crystal & symmetry & functional & formation energy [eV/atom] \\
\hline
V$_{2}$Ta$_{2}$CN$_{3}$ & Pmm2 & DFT (PBEsol) & -0.92 \\